| crystal | system | method | number of gauche bonds in the tails [per cell] | mean number of bonds to the surface [per molecule] | mean bond length from the molecule's N to the surface's Ir [Å] |
|---|---|---|---|---|---|
| unmodified iridium (111) | ordered monolayer of the amine C10H6F17N (R-NH2 → RNH2*, R = 1H,1H,2H,2H-perfluorodecyl), 2-molecule cell, 3.14 molecules/nm² | rev-vdW-DF2 | 0 | 1 | 2.18 |